DFT results

[GGA-PBEsol] 6H-SiC (P63mc), started as P63mc (form 2): E − E(R3m) = -0.09 meV per atom